Calculations on Tl4InBr3I2 (C2/m) with r2SCAN yield a lattice parameter a of 17.15 Å, a cell parameter along the b axis of 4.709 Å, a c of 12.22 Å, a calculated density of 5.948 g/cm^3, a mean nearest-neighbour (NN) spacing of 3.285 Å and a ∠(a, c) of the conventional cell of 126.2 deg.

Calculations on GeO (No. 129) with r2SCAN+rVV10 yield a lattice parameter a of 3.553 Å, a c of 4.323 Å, a calculated density of 5.395 g/cm^3, a mean nearest-neighbour (NN) spacing of 2.052 Å and a mean Ge–neighbor distance (4 nearest neighbors) of 2.052 Å.

With HSE06, we obtain for Na4Se3S (P3m1) a lattice parameter a of 4.635 Å, a c of 10.67 Å, a calculated density of 3.019 g/cm^3 and a mean nearest-neighbour (NN) spacing of 2.668 Å.

Calculations on MnHgCl2 (C2/m) (+1.6% biaxial strain in the (010) plane) with PBEsol yield a lattice parameter a of 6.250 Å, a cell parameter along the b axis of 3.552 Å, a calculated density of 5.167 g/cm^3, a mean nearest-neighbour (NN) spacing of 2.754 Å, a min. Mn–1NN distance of 2.488 Å and a longest center-to-vertex distance in the Mn coordination polyhedron of 2.514 Å.

With r2SCAN, we obtain for Zn3S2Se (No. 160) a lattice parameter a of 3.872 Å, a c of 28.57 Å, a calculated density of 4.556 g/cm^3 and a mean nearest-neighbour (NN) spacing of 2.351 Å.

With r2SCAN, we obtain for NaCaAs (No. 216) a lattice parameter a of 6.922 Å, a calculated density of 2.764 g/cm^3 and a mean nearest-neighbour (NN) spacing of 2.997 Å.

With r2SCAN, we obtain for scheelite ZrGeO4 a lattice parameter a of 4.873 Å, a c of 10.59 Å, a calculated density of 6.017 g/cm^3, a mean nearest-neighbour (NN) spacing of 1.833 Å and a mean Zr–neighbor distance (8 nearest neighbors) of 2.210 Å. In experiments on it, a = 4.87, c = 10.57 Å (scheelite type).

Calculations on MnFe2Ge3 (No. 65) with r2SCAN yield a lattice parameter a of 4.986 Å, a cell parameter along the b axis of 8.684 Å, a c of 4.102 Å, a calculated density of 7.189 g/cm^3 and a mean nearest-neighbour (NN) spacing of 2.496 Å.